Compound & Space group & Case & Method & Remark & Result \\
\hline
Al$_7$Ag$_2$Y$_2$Sr & No. 12 & neutral strontium self-interstitial (Sr$_{i}$), 36-atom cell & SOGGA & - & DOS within ~0.4 eV of E$_F$ 0.370 states/eV per atom \\
Ni3Ti-type Pt$_3$Ti & - & - & OFR2 & doubtful: the average over energy may be far from the value at the Fermi level itself, and can even change the other way & DOS within ~0.4 eV of E$_F$ 0.539 states/eV per atom \\
wolframite-type MgWO4 & P2/c & Bi substituting for Mg, 1 in 4 & r2SCAN+rVV10 & - & total magnetic moment per cell 1 μ_B; maximum spin magnetic moment on a single atom 0.231 μ_B \\
Hf2SnS4Se2 & P3m1 & - & MN15 & - & computed width of the largest electronic gap close to E$_F$ 2.697 eV; computed HOMO-LUMO energy gap ΔE$_{HL}$ 2.697 eV \\
RbBrCl$_2$ & No. 194 & neutral vacancy on the rubidium sublattice (V$_{Rb}$), 32-atom cell & DFT (LDA) & - & total magnetic moment per cell 0.961 μ_B; maximum spin magnetic moment on a single atom 0.047 μ_B \\
tetragonal bismuth(III) oxychloride & No. 129 & - & DFT (LDA) & - & reciprocal of the direction-averaged inverse hole effective mass 1.052 m0 \\
AgPdY$_2$ & No. 123 & - & DFT-PBEsol & - & incompressibility 86 GPa \\
GaIn$_3$Te$_2$Se$_2$ & No. 6 & - & r2SCAN+D4+SOC & - & formation energy from the elements -0.5 eV atom⁻¹ \\
PtY$_5$Se$_4$ & No. 139 & - & PET-OMat-S (machine-learned potential) & - & single-crystal elastic constant C44 14.98 GPa; Voigt-Reuss-Hill Poisson ratio ν$_{VRH}$ 0.337; polycrystalline longitudinal sound velocity 4.159 km/s; isotropic aggregate V$_S$ 2.061 km/s; Debye characteristic temperature from elastic data 237.9 K \\
MnNaKH$_6$ & No. 216 & - & vdW-DF-cx+SOC & doubtful: it includes the strain energy of another functional's geometry & energy of mixing ΔE$_{mix}$ (reference states: K$_2$MnH$_6$ and Na$_2$MnH$_6$, both in space group Fm-3m) 15.52 meV atom⁻¹ \\
GaHg$_2$CuTe$_4$ & No. 82 & neutral tellurium-on-mercury antisite defect (Te$_{Hg}$) (site 1 of 2), 32-atom cell, from the pure elements & DFT-PBEsol & doubtful & defect formation energy 1.6 eV \\
RbCsTe & No. 129 & selenium on the tellurium site (Se$_{Te}$), 1 in 8 & TM & doubtful: it includes the strain energy of another functional's geometry & energy of substitution -0.1 eV \\